DFT results

Crystal  Case  Functional  Remark  Result
amorphous SiO2 surface with OH at an areal density of 4.1 nm⁻²  surface O atom (bonded to Si, and to Zr of the adsorbate; 0.4 Å below the adsorbate-free surface's top heavy atom) beside reacted Zr(NEtMe)4 (turned into C12H34N4Zr (with H2 from the slab, on O)), coverage 0.69 per nm²  r²SCAN ΔSCF on r²SCAN+rVV10 geometries  its lab check passed, but had no case like this; one small patch, and a learned potential made the glass; the surface is metastable, as it has a lower form; other products may be lower  O 1s core ionization energy (relative to the vacuum level of the surface with no adsorbate, calibrated using one experimental peak) 536.85 eV; oxygen 1s core-electron binding energy shift (ΔCEBE) from the same level in the substrate -1.36 eV; O 1s initial-state shift vs. the substrate line -0.53 eV; O 1s core-level shift from the substrate line (final-state part only) -0.83 eV
amorphous HfO2 surface with OH at an areal density of 6.7 nm⁻²  surface O atom (bonded to H, and to C of the adsorbate; donating an H bond to O; 0.2 Å below the adsorbate-free surface's top heavy atom) beside reacted HCHO (turned into CH3O2 (with OH from the slab, on Hf)), coverage 0.84 per nm²  PBEsol ΔSCF on r²SCAN+rVV10 geometries  its lab check passed, but had no case like this; one small patch, and a learned potential made the glass; other products may be lower  O 1s core ionization energy (relative to the vacuum level of the surface with no adsorbate, calibrated using one experimental peak) 536.67 eV; oxygen 1s core-electron binding energy shift (ΔCEBE) from the same level in the substrate 2.16 eV